First-principles data

We ran DFT (r2SCAN) on In2GaAlAs4 [Amm2] and found that its heat of formation is -0.4 eV per atom.

When ordered Sr0.5Ca0.5F [No. 166] is calculated with DFT (LDA) (remark: doubtful: it includes the strain energy of another functional's geometry), the heat of formation is -3.2 eV per atom.

When Hf2Ti2SSe7 [No. 156] is calculated with DFT (LDA) (remark: doubtful: it includes the strain energy of another functional's geometry), the heat of formation is -1.3 eV per atom.

We ran hybrid DFT (HSE06) on NiAu5 [No. 12] (remark: doubtful: it includes the strain energy of another functional's geometry) and found that its heat of formation is 0.1 eV per atom.

We ran DFT (LDA) on SrPdP [No. 109] (remark: doubtful: it includes the strain energy of another functional's geometry) and found that its heat of formation is -1.1 eV per atom.

When CuAsF5 [No. 15] is calculated with DFT (LDA) (remark: not the ground state; doubtful: it includes the strain energy of another functional's geometry), the heat of formation is -1.9 eV per atom.

When Pb2Sn4CdHgTe8 [No. 69] is calculated with hybrid DFT (HSE06) (remark: doubtful: it includes the strain energy of another functional's geometry), the heat of formation is -0.3 eV per atom.

We ran DFT (r2SCAN) on Mo2W2Cr9 [No. 160] and found that its heat of formation is 0.3 eV per atom.

We ran AM05 on Ta2RuPt [No. 12] (remark: doubtful: it includes the strain energy of another functional's geometry) and found that its heat of formation is -0.4 eV per atom.

When Zr4AgZn [No. 123] is calculated with DFT (r2SCAN), the heat of formation is -0.2 eV per atom.

When CsK2HSe2O8 [No. 8] is calculated with vdW-DF-cx, the heat of formation is -1.3 eV per atom.

We ran SCAN on Cu2HgSiTe2S2 [No. 42] (remark: doubtful: it includes the strain energy of another functional's geometry) and found that its heat of formation is -0.3 eV per atom.

We ran optB88-vdW on Mg3Rh2Cu [No. 123] (remark: doubtful: it includes the strain energy of another functional's geometry) and found that its heat of formation is -0.4 eV per atom.

When AlInGa2O6 [No. 144] is calculated with DFT (PBEsol), the heat of formation is -2.0 eV per atom.

When TiMn3Co4 [No. 229] is calculated with RPA@PBEsol (remark: doubtful: it includes the strain energy of another functional's geometry), the heat of formation is -0.2 eV per atom.

When BeZnCuGaSe4 [I-4] is calculated with PET-OMAD-S (machine-learned potential), the heat of formation is -0.6 eV per atom.

When Zr3TaSi2 [No. 42] is calculated with hybrid DFT (HSE06) (remark: doubtful: it includes the strain energy of another functional's geometry), the heat of formation is -0.8 eV per atom.

When RbNaSe [P4/nmm] is calculated with DFT (PBEsol), the heat of formation is -1.1 eV per atom.

When Sr3Al2Ge2 [Immm] is calculated with PET-OMat-S (machine-learned potential), the heat of formation is -0.5 eV per atom.

We ran hybrid DFT (HSE06) on BaSr3Sb2O [No. 107] and found that its heat of formation is -1.7 eV per atom.

When ordered Si0.25Ge0.75S2 [No. 121] is calculated with rev-vdW-DF2, the heat of formation is -0.5 eV per atom.

When La4Zn4SiGe3 [No. 5] is calculated with hybrid DFT (HSE06), the heat of formation is -0.7 eV per atom.

We ran PET-OMat-S (machine-learned potential) on Nb4W5 [I4/mmm] and found that its heat of formation is 0.0 eV per atom.

When BaNiGe [No. 64] is calculated with DFT (PBEsol), the heat of formation is -0.5 eV per atom.